C at the bcc Mo Σ11 (113)[1-10] symmetric tilt boundary, 1 solute atom per 0.99 nm²
functional: DFT (r2SCAN)
remark: this method missed its lab check
segregation energy from an interstitial site in bulk Mo (negative if bound) (most stable site): -3.07 eV